DFT results

When SrSi(AsO4)2 (C2/m) is calculated with DFT (r2SCAN), the Pugh's ductility index (B/G) is 1.38, the v_l is 6.04 km/s, the transverse sound velocity is 3.67 km/s, the mean acoustic wave velocity is 4.06 km/s, the Debye characteristic temperature is 520 K and the κ_L,min is 1.4 W/(m K). We ran r²SCAN+U on rhombohedral NaLiMn2F6 (#146) and found that its energy above the hull (EAH) is 22 meV atom⁻¹ and its density is 3.49 g cm⁻³. We ran DFT (r2SCAN) on tetragonal ZrTiIn2 (#123) and found that its R(450 nm) is 44 %, its R(550 nm) is 47 %, its R(633 nm) is 49 % and its R(650 nm) is 49 %. When cubic TiVRu2 (#225) is calculated with DFT (r2SCAN), the average Ti Bader charge is 1.45 e, the average V Bader charge is 1.08 e and the average Ru Bader charge is -1.26 e. When rhombohedral ZrTi2C2 (#166) is calculated with DFT (r2SCAN), the average Zr Bader charge is 1.86 e, the average Ti Bader charge is 1.15 e and the average C Bader charge is -2.08 e. When tetragonal RuRhPt2 (#99) is calculated with DFT (r2SCAN), the R(450 nm) is 75 %, the R(550 nm) is 78 %, the R(633 nm) is 80 % and the R(650 nm) is 80 %. When trigonal RbZnScCl6 (#163) is calculated with r²SCAN + spin-orbit coupling, the r2SCAN band gap with spin-orbit coupling is 4.18 eV. When tetragonal V3WMo4 (#123) is calculated with DFT (r2SCAN), the V 3d orbital occupancy per atom is 3.9, the V 3d-band center vs. E_F (occupied states) is -1.67 eV, the W 5d orbital occupancy per atom is 4.9, the W 5d-band center vs. E_F (occupied states) is -2.73 eV, the Mo 4d orbital occupancy per atom is 5.3 and the Mo 4d-band center vs. E_F (occupied states) is -2.32 eV.